an O vacancy with added N near the interface of amorphous SiO2 on amorphous InGaZnO4 (model 2), 0.5 Å into the amorphous InGaZnO4 from interface 2 by r²SCAN (remark: one site in one model; the defect moves or rebonds away from this site; a lower structure may be missing; not checked against measurements) -> passivation reaction energy (negative if exothermic) exchanging atoms with N2 molecules (Fermi level at mid-gap of amorphous InGaZnO4) 2.74 eV, passivation reaction energy (negative if exothermic) from NH3, releasing 3/2 H2 (Fermi level at mid-gap of amorphous InGaZnO4) 3.73 eV
V_O with added N near the a-Al2O3/a-InGa3Zn2O8 interface, 1.1 Å into the a-InGa3Zn2O8 from interface 1 by r²SCAN (remark: one site in one model; a lower structure may be missing; includes a wider rearrangement of the stack; not checked against measurements) -> passivation reaction energy (negative if exothermic) exchanging atoms with N2 molecules (Fermi level at mid-gap of amorphous InGa3Zn2O8) 2.20 eV, passivation reaction energy (negative if exothermic) from NH3, releasing 3/2 H2 (Fermi level at mid-gap of amorphous InGa3Zn2O8) 3.19 eV